## Cu3Pd3Ni2 (Immm)
r2SCAN results
magnetization M: 0.24 μB/atom

## C10H4O4Pb (P-1)
r2SCAN+rVV10 results
in-plane effective electron mass m*_e,∥: 4.9 m_e
electron DOS mass m_de: 4.4 m_e
300 K effective density of conduction-band states N_C: 2.3e+20 cm⁻³
energy difference between the first and second conduction bands: 0.01 eV
effective mass of a hole (m*_h): 8.9 m_e
in-plane hole effective mass: 12 m_e

## Ag5Mg (P-62m)
r2SCAN results
unscreened Drude plasma energy: 8.20 eV
lowest principal unscreened plasma frequency: 8.06 eV
lowest-energy plasmon: 7.35 eV
−ε_1/ε_2 at 633 nm: 4.2
solar absorptance at zero transmittance: 11 %
visible light transmission (VLT) through a 10 nm film: 43 %

## Cs2KPa3S8 (Cm)
r2SCAN+rVV10 results
magnetization M: 0.14 μB/atom

## Pu2BaLiN4 (Cmcm)
r2SCAN results
Drude plasma frequency: 0.71 eV
√⟨v_F²⟩: 1.41 ×10⁵ m/s
interconnect figure of merit ρλ: 151 ×10⁻¹⁶ Ω m²
lowest plasma frequency ω_p: 0.66 eV
maximum plasma energy ħω_p: 0.74 eV
product of bulk resistivity and mean free path (ρ_0λ) along the optimal axis: 130 ×10⁻¹⁶ Ω m²

## Ba3AsP (Cmmm)
r2SCAN+rVV10 shifted to the HSE06 gap results
refractive index extrapolated to infinite wavelength: 2.91
high-frequency dielectric constant: 8.48
index of refraction n for 589 nm light: 3.08
optical anisotropy Δn in the long-wavelength limit: 0.195
birefringence Δn at 589 nm: 0.230
direct-transition absorption onset at α = 1 × 10⁴ cm⁻¹: 0.70 eV

## BaAg6In6 (Immm)
r2SCAN results
In 5p orbital occupancy per atom: 2.3
centre of gravity of the occupied In 5p states with respect to the Fermi energy: -3.04 eV

## Ga3Ag6Ba2 (P-62m)
r2SCAN results
real permittivity ε′ at 633 nm: -11
imaginary permittivity ε″ at 633 nm: 20

## MnS (Amm2)
r2SCAN results
d_NN(Mn–S): 2.35 angstrom

## AlCrV4 (P2/m)
r2SCAN results
formation energy from the elements: -0.06 eV/atom

## La2BiCuSe5 (Cmc21)
HSE06 results
calculated smallest direct gap: 1.20 eV
calculated E_gap with SO coupling: 0.52 eV
calculated minimum direct band gap with spin-orbit coupling: 0.55 eV

## SnPbAg2Cl6 (R3)
r2SCAN+rVV10 results
d_NN(Ag–Cl): 2.60 angstrom
d_NN(Sn–Cl): 2.72 angstrom
d_NN(Pb–Cl): 2.82 angstrom